Simulation summary

- L21 LaAg₂In, +0.75% biaxial strain in the (110) plane: GGA-PBEsol mean density of states in a window of roughly ±0.2 eV centred on EF 0.414 states/eV per atom, average band velocity magnitude at EF 6.110 10⁵ m/s, ΔE vs. the undeformed cell 0.945 meV/atom, avg. in-plane stress (+ = tension) 0.843 GPa
- nantokite (CuCl), -2% uniaxial strain along [001]: GFN1-xTB (tight binding) ΔE vs. the undeformed cell 0.531 meV/atom, stress along the uniaxial loading direction (positive for tension) -0.400 GPa
- CrO3 [Ama2]: GGA-PBEsol calculated band-gap energy 1.9 eV [measured: optical gap = 2.0 eV (crystalline)]
- La₂Mn₃Ir₃Ge₄ [P2/m], -1.5% biaxial strain in the (001) plane: GGA-PBE mean density of states in a window of roughly ±0.4 eV centred on EF 0.568 states/eV per atom, spin polarisation near the Fermi level -41.62 %, highest spin magnetic moment among all atomic sites 2.916 μ_B